| Crystal | Symmetry | Functional | Result |
|---|---|---|---|
| PaF5 | R32 | DFT (r2SCAN) | magnetic moment 0.0 μB/atom |
| CuGaSnSe4 | I-4, tetragonal | hybrid DFT (HSE06) | computed least direct gap 1.41 eV |